DFT results

PET-OMat-S+D3(BJ) (machine-learned potential) gives In_{Hg} (site 2 of 2) in CuHgSeBr [Pmma, #51] (1 in 8) a substitution energy of -0.11 eV.
BEEF-vdW predicts that Cd_{Zn} in Ir₃ZnGa₂ [P4/mmm, #123] (1 in 4) (remark: doubtful: it includes the strain energy of another functional's geometry) has a substitution energy of 1.17 eV.
r²SCAN predicts that Te substituting for In in In2Si2O7 [C2/m] (1 in 10) (remark: doubtful: a missing or small moment may come from starting with too little spin, or none) has a substitution energy of 4.83 eV.
SevenNet-0 (machine-learned potential) gives Te substituting for S (next to 1 Ag, 2 Cr and 1 Ti) in AgCrTiS4 [I212121] (1 in 16) (remark: doubtful) a substitution energy of 0.85 eV.
HSE gives Cu_{Pd} (site 1 of 3) in Ca₆Pd₅ [C2/m, #12] (1 in 15) a substitution energy of 1.51 eV.
DFT-LDA predicts that Fe substituting for Ta (site 1 of 2) in 6R-TaS2 [R3m] (1 in 8) (remark: doubtful: it includes the strain energy of another functional's geometry) has a substitution energy of 1.87 eV.
HSE gives Ti_{Sn} in K2NiF4-type Ba₂SnO₄ (1 in 5) a substitution energy of -4.77 eV.
r2SCAN+SOC gives Sb substituting for Pb (site 2 of 3) in Pb4SeTe3 [Pmmm] (1 in 16) (remark: doubtful: it includes the strain energy of another functional's geometry) a substitution energy of 0.87 eV.
r²SCAN predicts that Mn substituting for Ru in RuCo2NiAl4 [P4/mmm] (1 in 4) (remark: doubtful: the cells may be in different spin or electronic states, so their differences needn't come from the stated change) has a substitution energy of 0.59 eV.
PET-OMAD-S+D3(BJ) (machine-learned potential) gives Au_{Hg} (site 2 of 2) in ordered Cd₀.₂₅Hg₀.₇₅Te [P4̄m2, #115] (1 in 12) a substitution energy of 0.69 eV.
r2SCAN+SOC predicts that Cu_{Zn} (8-fold site) in Sr₂Ag₄Zn₃In [C222, #21] (1 in 9) (remark: doubtful: it includes the strain energy of another functional's geometry) has a substitution energy of 0.46 eV.
mBEEF gives C_{O} (next to 2 Mg and 2 Ti) in karrooite (MgTi₂O₅) (1 in 30) (remark: doubtful: it includes the strain energy of another functional's geometry) a substitution energy of 9.17 eV.
HSE predicts that Cr substituting for Al in Ta2AlC MAX phase [P63/mmc] (1 in 8) has a substitution energy of 1.46 eV.
GGA-PBEsol predicts that Er_{Al} (4-fold site) in θ-Al₂O₃ (1 in 24) has a substitution energy of 1.41 eV.
PET-OMat-S (machine-learned potential) gives Hg substituting for Zn in Sr5Mg4Zn [P4/mmm] (1 in 4) a substitution energy of -0.74 eV.
AM05 gives Bi_{S} in Rb₂Pt₃S₄ [Fmmm, #69] (1 in 16) (remark: doubtful: it includes the strain energy of another functional's geometry) a substitution energy of 1.85 eV.